Simulation summary

LaCuAl3 [I4mm]
functional: revPBE
average DOS within approximately ±0.2 eV of the Fermi level: 0.292 states/eV per atom